CuPt-ordered In2SbAs (R3m), +1.2% biaxial strain in the (0001) plane | PBEsol | cell length a: 4.514 Å | unit-cell edge length c: 21.72 Å | crystallographic density D_x: 5.542 g cm⁻³ | average nearest-neighbor distance: 2.697 Å | smallest first-neighbour distance of antimony: 2.791 Å | distance from Sb to its farthest first-shell neighbor: 2.826 Å
In2BSbAs2 (Imm2), -1.5% biaxial strain parallel to (001) | PBEsol | cell length a: 3.990 Å | lattice parameter b: 11.92 Å | unit-cell edge length c: 6.020 Å | crystallographic density D_x: 5.940 g cm⁻³ | average nearest-neighbor distance: 2.295 Å | smallest first-neighbour distance of boron: 2.066 Å
InGa3Al2N6 (P-4m2), +1.5% biaxial strain parallel to (001) | PBE | cell length a: 3.285 Å | unit-cell edge length c: 13.53 Å | crystallographic density D_x: 5.253 g cm⁻³ | average nearest-neighbor distance: 1.969 Å | smallest first-neighbour distance of gallium: 1.978 Å | distance from Ga to its farthest first-shell neighbor: 1.991 Å
Eu2HfZrO6 (Fm-3m) | PBE+U | cell length a: 8.311 Å
CoPd (P-6m2), +0.75% [0001] uniaxial strain | PBEsol | cell length a: 2.648 Å | unit-cell edge length c: 4.218 Å | crystallographic density D_x: 10.72 g cm⁻³ | average nearest-neighbor distance: 2.605 Å | smallest first-neighbour distance of palladium: 2.605 Å | distance from Pd to its farthest first-shell neighbor: 2.648 Å
InGa2N3 (P3m1) | LDA | cell length a: 3.262 Å | unit-cell edge length c: 8.067 Å | crystallographic density D_x: 6.617 g cm⁻³ | average nearest-neighbor distance: 1.952 Å
Pd3NiGe4 (Pm), at 5 GPa | PBEsol | cell length a: 5.572 Å | lattice parameter b: 3.504 Å | unit-cell edge length c: 6.029 Å | crystallographic density D_x: 9.429 g cm⁻³ | average nearest-neighbor distance: 2.418 Å | smallest first-neighbour distance of germanium: 2.388 Å
alpha-Ga2O3, external pressure of 6 GPa | PBEsol | cell length a: 4.960 Å | unit-cell edge length c: 13.29 Å | crystallographic density D_x: 6.593 g cm⁻³ | average nearest-neighbor distance: 1.913 Å | smallest first-neighbour distance of oxygen: 1.913 Å | distance from O to its farthest first-shell neighbor: 2.059 Å [observed: Ga2O3 (corundum, R-3c) at ambient pressure: density 6.44 g/cm³ (calculated from unit cell); Ga2O3 (α (corundum type), R-3c) at ambient pressure: a = 4.979, c = 13.429 Å (297 K, X-ray diffraction)]
In6N5P (P3m1) | r2SCAN | cell length a: 3.633 Å | unit-cell edge length c: 17.91 Å | crystallographic density D_x: 6.407 g cm⁻³ | average nearest-neighbor distance: 2.197 Å | smallest first-neighbour distance of phosphorus: 2.440 Å | distance from P to its farthest first-shell neighbor: 2.572 Å
Te2SeO9 (P-3m1), external pressure of 4 GPa | PBE | cell length a: 5.306 Å | unit-cell edge length c: 6.500 Å | crystallographic density D_x: 5.009 g cm⁻³ | average nearest-neighbor distance: 1.848 Å | smallest first-neighbour distance of selenium: 1.811 Å | distance from Se to its farthest first-shell neighbor: 1.811 Å
delafossite CuAlO2 (R-3m) | PBEsol | cell length a: 2.851 Å | unit-cell edge length c: 16.93 Å | crystallographic density D_x: 5.124 g cm⁻³ | average nearest-neighbor distance: 1.869 Å | smallest first-neighbour distance of aluminum: 1.908 Å | distance from Al to its farthest first-shell neighbor: 1.908 Å [observed: a = 2.852, c = 16.83 Å (delafossite, powder X-ray diffraction), density 5.06 g/cm³ (delafossite)]
Mg4ZnO5 (R-3m) | PBEsol | cell length a: 2.988 Å | unit-cell edge length c: 36.52 Å | crystallographic density D_x: 4.279 g cm⁻³ | average nearest-neighbor distance: 2.106 Å